At the r2SCAN+SOC level, a (010)-oriented surface of Ca3Ga2Ge2 (calcium gallium germanide) in Immm (11.1 Å film) shows a N(E) within ~0.2 eV of E_F of 0.373 states/eV per atom.
At the BEEF-vdW level, intermetallic LaRhIn2 in Cmcm shows a N(E) within ~0.2 eV of E_F of 0.454 states/eV per atom.
According to GGA-PBEsol, a (110)-oriented surface of intermetallic Ir4RhAl5 in P4/mmm (8.5 Å film) has a N(E) within ~0.2 eV of E_F of 0.416 states/eV per atom.
According to optB88-vdW, Fe2Pd6Cu in Fmmm has a N(E) within ~0.2 eV of E_F of 0.816 states/eV per atom, a spin polarization ratio near the Fermi energy of -65.38 % and a maximum local spin moment of 3.204 μB.